Computed values

- elpasolite-type Cs2NaAlF6, under biaxial strain of -2% in the (001) plane: hybrid DFT (HSE06) theoretical minimum direct band gap 9.072 eV, energy relative to the unstrained structure 1.303 meV/atom, direction-averaged in-plane stress σip (positive for tension) -0.655 GPa
- triclinic BaCaGe4Se10 [P1]: DFT (r2SCAN) theoretical minimum direct band gap 0.720 eV
- Zn2HgAsI3 [Pm], +0.8% biaxial strain in the (010) plane: hybrid DFT (HSE06) theoretical minimum direct band gap 1.573 eV, energy relative to the unstrained structure 0.435 meV/atom, direction-averaged in-plane stress σip (positive for tension) 0.241 GPa
- tetragonal dimagnesium silicate (Mg2SiO4) [I-42d], P = 6 GPa: hybrid DFT (HSE06) theoretical minimum direct band gap 7.197 eV [observed: Mg2SiO4 (forsterite, Pnma) at ambient pressure: band gap 8.8 eV]